With PBEsol, we obtain for Fe8Si (I4/mmm, No. 139) (remark: doubtful) an E_form of -0.11 eV/atom.
With PBEsol, we obtain for InGa4NAs4 (R3m, No. 160) an E_form of -0.21 eV/atom.